Simulation summary

## hydrogen-passivated Si₀.₅Ge₀.₅(100)-2×1 surface with a single H bonded to every dimer atom, etch step (*Ge)2(*GeH)SiH + H2O(g) → (*Ge)(*GeH)SiH(OH) + *GeH (H2O breaking the Si-Ge back bond), at the Si that starts bonded to H at 1.49, Ge at 2.38, Ge at 2.39 and Ge at 2.45 Å, whose 2.39 Å bond breaks, 1.22 nm² cell
HSE06-D3(BJ)//r2SCAN+rVV10 results
remark: not checked against measurements; one random arrangement of the alloy
E_ads = E(surface + reactant) − E(surface) − E(reactant): -0.22 eV
product energy relative to the separated reactants: 0.08 eV
reaction energy ΔE at the best site identified (product minus isolated reactants): 0.02 eV

## mono-F-terminated Si(111), one F per top-layer Si, etch step (*Si)3Si• + NF3(g) → (*Si)3SiF + NF2(g) (the dangling bond taking F from NF3), 1.15 nm² cell
HSE06-D3(BJ)//r2SCAN+rVV10 results
remark: not checked against measurements
E_ads of the reactant prior to reaction (more negative = stronger binding): -0.13 eV
reaction energy from the separated reactants to the separated products: -3.09 eV
ΔE from separated reactants to adsorbed products, prior to desorption: -3.17 eV
energy of the desorbed gaseous product relative to its adsorbed state: 0.08 eV